Simulation summary

When InNbO4 (P2/c) is calculated with r2SCAN+rVV10, the calculated energy gap is 3.79 eV.